First-principles data

Crystal  System  Theory  Quadrupolar coupling constant CQ of ¹¹⁵In [MHz]  Spin density integrated over the atom's Voronoi cell [electrons]
bixbyite In2O3  native O interstitial neighboring a Mo atom occupying an In lattice site (O_i–Mo_In), charge 0, spin 1/2, on the In site with 6 O at a mean 2.19 Å, about C1 symmetry, nucleus: In with 6 O at 2.09 to 2.20 Å, 3.89 Å from the atom with the most spin  PBEsol on HSE06 geometries  133  0.006